## the aqueous cleavage of the Si-C bond of SiF3-CH2CH2SiH3 (a cluster model of SiC or SiCO) by HF, 3 further explicit waters, etchant at 1 mol/L, associative path
ωB97M-V/SMD//B3LYP-D4 results
remark: this method missed its lab check
electronic energy of the reactant complex relative to the separated reactants: -20.2 kJ/mol
electronic energy of the first transition state relative to the separated reactants (Si-F forms and 2 H transfers): -13.4 kJ/mol
electronic energy of the intermediate relative to the separated reactants (adduct): -36.9 kJ/mol
electronic energy of the second transition state relative to the separated reactants (Si-O forms, Si-C breaks and 2 H transfers): 86.2 kJ/mol
electronic energy of the product complex relative to the separated reactants: -131.6 kJ/mol

## B-O bond of BF$_2$-OSi(OH)$_3$ (model cluster of borosilicate glass) cleaved in water by HF with added H$_3$PO$_4$, 3 additional explicit water molecules, 1 M preassociated etchant, associative pathway
ωB97M-V/SMD//B3LYP-D4 results
remark: this method missed its lab check
electronic energy of the reactant complex relative to the separated reactants: -48.3 kJ/mol
electronic energy of the first transition state relative to the separated reactants (B-F forms and 2 H transfers): -44.6 kJ/mol
electronic energy of the first intermediate relative to the separated reactants (adduct): -122.3 kJ/mol
electronic energy of the second transition state relative to the separated reactants (H transfer): -91.1 kJ/mol
electronic energy of the second intermediate relative to the separated reactants (adduct): -96.6 kJ/mol
electronic energy of the product complex relative to the separated reactants: -105.6 kJ/mol

## HF attack on a Ti(OH)$_3$-OTi(OH)$_3$ cluster representing TiO$_2$ with Ti–O bond rupture in aqueous medium, microsolvated by 2 extra waters, 1 mol/L etchant, metal binds the entering ligand first
ωB97M-V/SMD//B3LYP-D4 results
remark: this method missed its lab check; includes the metal's uptake of water; the metal may hold too few waters; forms with a further bridge, which can be much lower, were left out
electronic energy of the reactant complex relative to the separated reactants: -72.3 kJ/mol
electronic energy of the first transition state relative to the separated reactants (Ti-F forms): -58.1 kJ/mol
electronic energy of the intermediate relative to the separated reactants (with the bond whole and a new group other than water on the metal): -105.2 kJ/mol
electronic energy of the second transition state relative to the separated reactants (Ti-O breaks): -69.3 kJ/mol
electronic energy of the product complex relative to the separated reactants: -76.6 kJ/mol

## oxidative attack of aqueous H$_2$O$_2$, together with HCl, on the Si–Ge bond of the SiGe model cluster SiH(GeH$_3$)$_2$-GeH$_3$, 3 more explicit waters, c(etchant) = 1 mol/L, etchant preassembled, oxidation in one step
ωB97M-V/SMD//B3LYP-D4 results
remark: this method missed its lab check
electronic energy of the reactant complex relative to the separated reactants: -26.1 kJ/mol
electronic energy of the transition state relative to the separated reactants (Si-O forms, Ge-O forms, Si-Ge breaks, O-O breaks and 2 H transfers): 89.4 kJ/mol
electronic energy of the product complex relative to the separated reactants: -450.5 kJ/mol

## acid hydrolysis of the Si–N bond in the silicon nitride cluster model SiF$_3$-NHSiH$_3$ by H$_3$O⁺ in aqueous solution, 6 extra explicit H2O, [etchant] = 1 M, associative pathway
ωB97M-V/SMD//B3LYP-D4 results
remark: this method missed its lab check
electronic energy of the reactant complex relative to the separated reactants: -22.5 kJ/mol
electronic energy of the first transition state relative to the separated reactants (Si-O forms): -28.2 kJ/mol
electronic energy of the first intermediate relative to the separated reactants (adduct): -49.6 kJ/mol
electronic energy of the second transition state relative to the separated reactants (H transfer): -43.2 kJ/mol
electronic energy of the second intermediate relative to the separated reactants (adduct): -52.7 kJ/mol
electronic energy of the third transition state relative to the separated reactants (H transfer): -45.1 kJ/mol

## cleavage of the Ge–Ge bond in GeH$_2$(GeH$_3$)-GeH$_3$ (Ge cluster model) by F⁻ in aqueous solution, adduct-free direct pathway, 1 M etchant, 6 added explicit waters
ωB97M-V/SMD//B3LYP-D4 results
remark: this method missed its lab check
electronic energy of the reactant complex relative to the separated reactants: -30.2 kJ/mol
electronic energy of the first intermediate relative to the separated reactants (with the bond broken and a new group on the center): 78.5 kJ/mol
electronic energy of the second intermediate relative to the separated reactants (with the bond broken and a new group on the center): 79.6 kJ/mol
electronic energy of the third transition state relative to the separated reactants (H transfer): 108.9 kJ/mol
electronic energy of the product complex relative to the separated reactants: 11.3 kJ/mol

## the aqueous cleavage of the Si-O bond of Si(CH2OH)(OH)2-OSiH3 (a cluster model of a low-k film or a silane's monolayer) by F⁻, 3 further explicit waters, etchant at 1 mol/L, associative path
ωB97M-V/SMD//B3LYP-D4 results
remark: this method missed its lab check
electronic energy of the reactant complex relative to the separated reactants: -64.5 kJ/mol
electronic energy of the first transition state relative to the separated reactants (Si-F forms): -54.3 kJ/mol
electronic energy of the intermediate relative to the separated reactants (adduct): -67.6 kJ/mol
electronic energy of the second transition state relative to the separated reactants (Si-O breaks): -30.7 kJ/mol
electronic energy of the product complex relative to the separated reactants: -45.6 kJ/mol

## edge-site Si(OH)F-Si bond of a Si10 cluster model of H-terminated Si(100), oxidized in water by a H$_2$O$_2$ + NH$_3$ mixture, multi-step oxidation pathway, 3 extra explicit waters, 1 mol L⁻¹ pre-associated etchant
ωB97M-V/SMD//B3LYP-D4 results
remark: this method missed its lab check
electronic energy of the reactant complex relative to the separated reactants: -63.6 kJ/mol
electronic energy of the first transition state relative to the separated reactants (Si-O forms and H transfer): -24.9 kJ/mol
electronic energy of the intermediate relative to the separated reactants (adduct): -78.4 kJ/mol
electronic energy of the second transition state relative to the separated reactants (Si-O forms, Si-Si breaks, O-O breaks and H transfer): -49.8 kJ/mol
electronic energy of the product complex relative to the separated reactants: -583.0 kJ/mol

## hydrolysis of the Si–H bond of the silicon cluster model SiH(SiH$_3$)$_2$-H in water, in neat water with 6 additional explicit waters, associative route
ωB97M-V/SMD//B3LYP-D4 results
remark: this method missed its lab check
electronic energy of the reactant complex relative to the separated reactants: -20.3 kJ/mol
electronic energy of the first transition state relative to the separated reactants (Si-O forms and 2 H transfers): 67.3 kJ/mol
electronic energy of the intermediate relative to the separated reactants (adduct): 58.3 kJ/mol
electronic energy of the second transition state relative to the separated reactants (Si-H breaks and 2 H transfers): 80.6 kJ/mol
electronic energy of the product complex relative to the separated reactants: -43.2 kJ/mol

## wet-etch step in which water, helped by H$_3$PO$_4$, breaks the Si-Si bond of SiF$_2$-Si on an edge of a ten-atom silicon cluster terminated by H (cluster model of the (100) Si face), 3 extra explicit H2O, [etchant] = 1 M, associative pathway
ωB97M-V/SMD//B3LYP-D4 results
remark: this method missed its lab check
electronic energy of the reactant complex relative to the separated reactants: -38.7 kJ/mol
electronic energy of the first transition state relative to the separated reactants (Si-O forms and 2 H transfers): 8.3 kJ/mol
electronic energy of the intermediate relative to the separated reactants (adduct): -29.1 kJ/mol
electronic energy of the second transition state relative to the separated reactants (Si-Si breaks and 2 H transfers): 15.8 kJ/mol
electronic energy of the product complex relative to the separated reactants: -125.8 kJ/mol